HSE06 on r2SCAN geometries run on amorphous InGaZnO4, O atom (bonded to 1 In, 1 Ga and 2 Zn at 1.90 to 2.19 Å), pristine structure from quench run 1 (remark: such values missed their lab check; a learned potential made the glass) finished: C_Q (e²qQ/h) of ¹⁷O = 2.48 MHz